Compound	Symmetry	System	Method	Remark	Result
Mo	Im-3m	substitutional-interstitial W-N pair (W on the Mo site), 108-site cell, d_pair = 1.94 Å, 4 host neighbors in common, CN(N–Mo) = 5	PBEsol on rescaled r2SCAN geometries	not checked against measurements	binding energy (positive if they attract) -0.128 eV
single Hf atom on free-standing ML h-BN with an N-rich 5-7 tilt grain boundary (N-N bonds, misorientation 21.8°)	-	-	r2SCAN+rVV10	this method missed its lab check	binding energy (at its deepest site, against the free atom, positive if bound) 4.70 eV; energy relative to bulk Hf (at its deepest site) 1.98 eV; energy relative to an adatom on the pristine sheet (at its deepest site) -3.84 eV
one Pb atom on a free-standing octahedral (1T) PtS2 monolayer missing one S atom from its upper face	-	-	RPBE on r2SCAN+rVV10 geometries	the same calculation in r2SCAN+rVV10 missed its lab check	binding energy (at its deepest site, against the free atom, positive if bound) 2.59 eV; energy relative to an adatom on the pristine sheet (at its deepest site) -1.54 eV
Ru	P63/mmc	substitutional-interstitial Mn-H pair (Mn on the Ru site), 96-site cell, d_pair = 1.91 Å, 4 host neighbors in common, CN(H–Ru) = 5	PBEsol on rescaled r2SCAN geometries	not checked against measurements; the functionals find different magnetic states	binding energy (positive if they attract) 0.113 eV
Cu	Fm-3m	Al_Cu–Co_Cu defect pair, 4.38 Å pair in a 108-site cell, parent sites 4.37 Å apart, 2 host atoms common to both first shells	RPBE on rescaled r2SCAN geometries	the same calculation in r2SCAN missed its lab check on indium's pairs in Cu and Ag	binding energy (positive if they attract) 0.027 eV
one C atom on isolated single-layer graphene with a 6-atom vacancy of one ring	-	-	rev-vdW-DF2 on r2SCAN+rVV10 geometries	barely checked against measurements	binding energy (at its deepest site, against the free atom, positive if bound) 8.31 eV; energy relative to an adatom on the pristine sheet (at its deepest site) -6.97 eV
single S atom interacting with a perfect free-standing graphene monolayer	-	-	RPBE-D3(0) on r2SCAN+rVV10 geometries	barely checked against measurements	binding energy (at its deepest site, against the free atom, positive if bound) 0.61 eV
single H atom with free-standing graphene containing a 21.8° tilt boundary of 5- and 7-membered rings	-	-	rev-vdW-DF2 on r2SCAN+rVV10 geometries	barely checked against measurements	binding energy (at its deepest site, against the free atom, positive if bound) 1.80 eV; energy relative to ½ H2 (at its deepest site) 0.63 eV; energy relative to an adatom on the pristine sheet (at its deepest site) -0.85 eV
Ir	Fm-3m	C_i-F_Ir defect pair (F off-center), supercell: 108 sites, separation: 2.44 Å, shared host neighbors: none, Ir neighbors: 5 for C, 3 for F	r²SCAN	not checked against measurements; may include binding to the vacancy beside F; the interaction reaches far, so further shells and periodic images may matter	binding energy (positive if they attract) 1.098 eV
defect-free freestanding 1H-WSe2 monolayer with one F atom on it	-	-	r2SCAN+rVV10	barely checked against measurements	binding energy (at its deepest site, against the free atom, positive if bound) 1.52 eV; energy relative to ½ F2 (at its deepest site) -0.68 eV
single Zr atom on free-standing monolayer 1H-MoSe2 with a V_MoSe3 vacancy complex (one Mo and three neighbouring Se, cut from the upper face)	-	-	r2SCAN+rVV10	this method missed its lab check	binding energy (at its deepest site, against the free atom, positive if bound) 7.99 eV; energy relative to the free atom (at the transition state for passing through) -6.79 eV; energy relative to bulk Zr (at its deepest site) -2.03 eV; energy relative to bulk Zr (at the transition state for passing through) -0.83 eV; energy relative to an adatom on the pristine sheet (at its deepest site) -5.61 eV; energy relative to an adatom on the pristine sheet (at the transition state for passing through) -4.41 eV
RuAl	Pm-3m	pair of C atoms occupying interstitial sites, CsCl-type host, 108-site supercell, C–C distance 1.51 Å, 3 host neighbours shared, environment of each C 2 Al + 4 Ru	PBEsol on rescaled r2SCAN geometries	not checked against measurements	binding energy (positive if they attract) -0.336 eV
one In atom on free-standing monolayer 1H-MoS2 with one S vacancy in the upper face, at 2% biaxial tension	-	-	RPBE on r2SCAN+rVV10 geometries	the same calculation in r2SCAN+rVV10 missed its lab check	binding energy (at its deepest site, against the free atom, positive if bound) 1.90 eV; energy relative to an adatom on the pristine sheet (at its deepest site) -0.92 eV
Co	Fm-3m	Mn-H pair (Mn on Co's site and interstitial H), 108-site supercell	r²SCAN	not checked against measurements; r2SCAN overstates cobalt's moment	binding energy (of the most stable configuration found, positive if they attract) 0.095 eV
CuAl2	I4/mcm	Cl-O pair (Cl off-centre on a vacant Al site and interstitial O), θ phase structure, 96-site supercell, 5.88 Å apart, sharing no host neighbours, Cl beside 3 Al, O beside 4 Al	RPBE on rescaled r2SCAN geometries	not checked against measurements; the lone Cl has another site of nearly the same energy; may include binding to the vacancy beside Cl; may not be converged with the k-mesh	binding energy (positive if they attract) 0.056 eV
single Ta atom on unsupported pristine trigonal-prismatic (1H) monolayer WSe2 at 6% equibiaxial tensile strain	-	-	rev-vdW-DF2 on r2SCAN+rVV10 geometries	the same calculation in r2SCAN+rVV10 missed its lab check	binding energy (at its deepest site, against the free atom, positive if bound) 6.74 eV; energy relative to the free atom (at the transition state for passing through) -2.15 eV
Mg adatom on a free-standing 1T-HfSe2 monolayer with a nearest-neighbour Se divacancy across the layer, one vacancy in the top and one in the bottom face	-	-	HSE06+rVV10 on r2SCAN+rVV10 geometries	the same calculation in r2SCAN+rVV10 missed its lab check; the empty opening is metastable	binding energy (at its deepest site, against the free atom, positive if bound) 1.53 eV; energy relative to the free atom (at the transition state for passing through) -0.33 eV; energy relative to an adatom on the pristine sheet (at its deepest site) -0.45 eV; energy relative to an adatom on the pristine sheet (at the transition state for passing through) 0.75 eV
NiAl	Pm-3m	Cl_Ni–O_Ni pair (with O off-center), structure type: CsCl, supercell: 108 sites, pair distance: 5.27 Å, site-to-site distance: 4.96 Å, shared host neighbors: none, O coordination: 4 Al + 1 Ni	PBEsol on rescaled r2SCAN geometries	not checked against measurements; may include binding to the vacancy beside O; the interaction reaches far, so further shells and periodic images may matter	binding energy (positive if they attract) 0.110 eV